α-cristobalite SiO2(101) with 4.9 single silanols per nm², Ge atom (in C10H28GeO2SbSi2; bonded to 2 O and Sb, and to O of the surface) of the adsorbed product of the step O-Ge(OEt)3* + Sb(SiMe3)3 → O-Ge(OEt)2(Sb(SiMe3)2)* + SiMe3(OEt) (earlier: Ge(OEt)4 binds at O-H and loses OEt as EtOH), coverage 0.61 per nm² / r2SCAN+rVV10 (remark: the product may have lower forms) / internuclear distance of the germanium-oxygen bond: 1.80 Å / internuclear distance of the germanium-antimony bond: 2.60 Å / interatomic distance of the Ge-O bond (adsorbate to substrate): 1.77 Å / height h above the top non-H atom of the adsorbate-free slab: 1.7 Å